KVS2O8 (R-3): calculated and measured properties

Lattice constant c. Calculations give 24.21 Å with DFT-PBEsol and 23.69 Å with DFT (r2SCAN). In the lab it is 23.545 Å (single crystal, 143 K).

Lattice constant a. Calculations give 4.792 Å with DFT-PBEsol and 4.803 Å with DFT (r2SCAN). In the lab it is 4.781 Å (single crystal, 143 K).